Calculated properties

1. KO4I [I41/a], Se_I defect, 1 in 4: LDA net spin magnetization integrated over the cell 1 μB, maximum local spin moment 0.197 μB
2. YScTa2O8 [P2], F substituting for O (next to 2 Ta and 1 Y), 6.25% F: r2SCAN+D3(BJ)-ATM net spin magnetization integrated over the cell 1 μB, maximum local spin moment 0.269 μB
3. CdZnO2 [P3m1], neutral V_Cd defect (site 3 of 3), 36-atom cell: PBEsol (remark: doubtful: the moment doesn't fit the electron count, so bands are partly filled on this k-mesh) net spin magnetization integrated over the cell 1.737 μB, maximum local spin moment 0.351 μB
4. Ni6MnSe8 [Fm-3m], neutral V_Se defect (5-fold site), 30-atom cell: PBEsol (remark: doubtful) net spin magnetization integrated over the cell 4.728 μB
5. Sr2CaO3 [P-3m1], neutral V_Ca defect, under -2.4% of biaxial strain in the (0001) plane ({111} on the underlying cubic axes), 24-atom cell: PBE net spin magnetization integrated over the cell 2 μB, maximum local spin moment 0.216 μB
6. GeSSe [C2], Ga_Ge defect, 1 in 12: PBEsol (remark: doubtful: the moment doesn't fit the electron count, so bands are partly filled on this k-mesh) net spin magnetization integrated over the cell 0.656 μB, maximum local spin moment 0.058 μB
7. CrGaO3 [R3c], Ge substituting for Ga, 25% Ge: LDA net spin magnetization integrated over the cell 12.95 μB, maximum local spin moment 3.332 μB
8. Ca2AsH [P4/mmm], Ge substituting for As, 1 in 8: PBEsol (remark: doubtful) net spin magnetization integrated over the cell 0.406 μB, maximum local spin moment 0.102 μB